DFT results

1. amorphous Al2O3 sandwiched between W(110) electrodes with 6.2 additional O atoms/nm², W atom (bonded to 1 O at 2.24 Å and 10 W at 2.65 to 3.28 Å; bonded to the added W; in the electrode's outer plane) at W on Al's site (2.4 Å into the amorphous Al2O3 from the electrode's outer plane) in a stack: PBEsol ΔSCF on r2SCAN geometries (remark: atoms' shifts narrowly missed their lab check; one small model of the interface; the stack has a lower, rebuilt form; includes a wider rearrangement of the stack) core-level W 4f binding-energy shift (relative to the same atom without the defect) -0.12 eV, initial-state part of the W 4f shift (relative to the same atom without the defect) -0.12 eV, final-state (screening) part of the W 4f shift (relative to the same atom without the defect) 0.00 eV